| Formula | Symmetry | Case | Functional | Remark | Result |
|---|---|---|---|---|---|
| AuSnSb (gold tin antimonide) | P3m1 | - | TM | - | density of states within about 0.4 eV of the Fermi level 0.529 states/eV per atom |
| Ti2CrMnO8 (titanium chromium manganese oxide) | Cm | - | DFT (PBEsol) | - | calculated band gap 0.00 eV |
| MgCdZnTe3 (magnesium cadmium zinc telluride) | - | (010)-oriented slab, about 9 Å thick (on the ordered crystal's own axes), with S for the outermost Te | HISS | - | ionization potential 6.33 eV |
| Fe-Zn-Al compound Fe2ZnAl | I4/mmm | neutral iron vacancy, 36-atom cell, from the pure elements | DFT (r2SCAN) | - | formation energy 1.24 eV |
| Sc-Cu-Ga compound ScCu9Ga2 | C2/m | - | BEEF-vdW | - | density of states within about 0.4 eV of the Fermi level 0.465 states/eV per atom |
| Mg6CdZnO8 | Cmmm | Sb substituting for Mg (site 2 of 2), 1 in 12 | DFT (PBEsol) | - | substitution energy 6.79 eV |
| Sr2IrZn | R3m | - | HLE17 | - | calculated band gap 0.00 eV |
| Pd3Ge (palladium germanide) | Pnma | (010) slab, 11.6 Å film | vdW-DF-cx | - | density of states within about 0.2 eV of the Fermi level 0.479 states/eV per atom |
| Ti-Nb compound Ti4Nb3 | P2_1/m | neutral niobium vacancy (site 2 of 3), 28-atom cell | DFT (r2SCAN) | - | mean outward shift of the defect site's first shell of neighbours -0.091 Å; largest shift of a host atom 0.698 Å |
| Mg-Sc-Al compound MgSc4Al5 | P4/mmm | (110) slab, 6.7 Å film | DFT (r2SCAN) | - | density of states within about 0.2 eV of the Fermi level 0.700 states/eV per atom |
| Ca-Ir-Ni compound Ca2Ir2Ni | Immm | (100) slab, 8.7 Å film | DFT (PBEsol) | doubtful | density of states within about 0.2 eV of the Fermi level 0.889 states/eV per atom |
| ZrTi2Sn2Se10 (zirconium titanium tin selenide) | C2/m | - | r²SCAN+D3(BJ) | - | formation energy -0.98 eV per atom |
| Zr-Ru-Rh compound Zr4RuRh | P4/mmm | (110) slab, 9.3 Å film | r²SCAN+rVV10 | - | work function 3.97 eV |
| Ba2Zn | I4/mcm | (101) surface, 8.2 Å film | DFT (r2SCAN) | - | work function 2.44 eV |
| Fr2PtH2 (francium platinum hydride) | I4/mmm | - | DFT (r2SCAN) | - | calculated smallest direct gap 1.605 eV |
| ZrTiTe4 | P2/m | - | hybrid DFT (HSE06) | - | density of states within about 0.4 eV of the Fermi level 0.259 states/eV per atom |
| Zr4CSb2As | P-3m1 | (11-20) slab, 5.4 Å film | DFT (PBEsol) | - | calculated band gap 0.00 eV |
| Ta-Rh compound Ta7Rh6 | R-3m | (10-11) slab, 13.3 Å film | r²SCAN+D3(BJ)-ATM+SOC | - | density of states within about 0.2 eV of the Fermi level 0.970 states/eV per atom |
| W-Mo compound W4Mo3 | C2/m | (001) slab, 10.4 Å film | hybrid DFT (HSE06) | - | work function 4.07 eV |
| Ruddlesden–Popper Sr3V2O7 | I4/mmm | - | DFT (PBEsol) | - | density of states within about 0.4 eV of the Fermi level 0.301 states/eV per atom |
| ZnCd3Hg4Te8 (zinc cadmium mercury telluride) | Cm | - | Stillinger-Weber (force field) | - | transverse speed of sound in a polycrystal 1.571 km/s; elastic Debye temperature 163.3 K |
| Ca2MoO5 | I4mm | - | r²SCAN+rVV10 | doubtful: two programs disagree under rev-vdW-DF2 | lattice constant c 7.578 Å |
| Zn3Hg2Se2Te3 | Cm | - | DFT (PBEsol) | - | volume 28.2 Å³ per atom |
| B19 TiAu martensite | - | (100) slab, 4.6 Å film | DFT (PBEsol) | - | work function 4.47 eV |